DFT results

With r2SCAN ΔSCF on r2SCAN+rVV10 geometries, we obtain for a C atom (bonded to 3 H and C; one of 2 alike) of intact adsorbed 3-hexyne on Ru(0001) with 1 ML of H in fcc sites (surface coverage 0.99 nm⁻²) (remark: not checked against measurements; at best metastable, as a reacted form is lower; a bond of the surface opens) a core-level C 1s binding-energy shift (relative to C bonded to 3 H and C in gaseous hexyne, after adding the adsorbate-free surface's work function) of -0.98 eV, an initial-state part of the C 1s shift (relative to C bonded to 3 H and C in gaseous hexyne, after adding the adsorbate-free surface's work function) of 0.82 eV and a final-state (screening) part of the C 1s shift (relative to C bonded to 3 H and C in gaseous hexyne, after adding the adsorbate-free surface's work function) of -1.80 eV.
With r2SCAN ΔSCF on r2SCAN+rVV10 geometries, we obtain for a C atom (bonded to 3 H and N; one of 2 alike) of intact adsorbed SiH3(NMe2) on bare Si(100) in the p(2×2) buckled-dimer reconstruction (surface coverage 0.85 nm⁻²) (remark: not checked against measurements; at best metastable, as a reacted form is lower) a core-level C 1s binding-energy shift (relative to C bonded to 3 H and N in gaseous SiH3(NMe2)) of -0.56 eV, an initial-state part of the C 1s shift (relative to C bonded to 3 H and N in gaseous SiH3(NMe2)) of 1.51 eV and a final-state (screening) part of the C 1s shift (relative to C bonded to 3 H and N in gaseous SiH3(NMe2)) of -2.07 eV.
With PBEsol ΔSCF on r2SCAN+rVV10 geometries, we obtain for a C atom (in C3H9Al; bonded to 3 H and Al; C-Al 2.03 Å) of the adsorbed product of the step O-SiMe3* + Al2Me6 → O-Al2Me5* + SiMe4 (earlier: SiMe3(NMe2) binds at O-H and loses NMe2 as HNMe2) on α-cristobalite SiO2(101) with 4.9 single silanols per nm² (coverage 0.61 per nm²) (remark: not checked against measurements; the product may have lower forms) a core-level C 1s binding-energy shift (relative to C bonded to 3 H and Al in gaseous Al2Me6) of 0.40 eV.
Calculations on a C atom (bonded to 4 Si at 1.83 to 1.91 Å; 2.7 Å from the defect's centre; 1.4 Å into the 4H-SiC from the interface at the Si face (0001) of 4H-SiC) at a C dangling bond (backed by three Si, a C adatom on the hollow site) (charge -1; 0.4 Å into the amorphous SiO2 from the interface at the Si face (0001) of 4H-SiC) in a stack of polar-face SiO2/4H-SiC interface model 4 with PBEsol ΔSCF on HSE06 geometries (remark: atoms' shifts narrowly missed their lab check; one small model of the interface) yield an EB(C 1s, with defect) − EB(C 1s, same atom without defect) of -0.66 eV, a ΔEB^initial(C 1s) vs. the same atom without the defect of -0.62 eV and a contribution of final-state screening to the carbon 1s XPS shift compared with the same atom without the defect of -0.04 eV.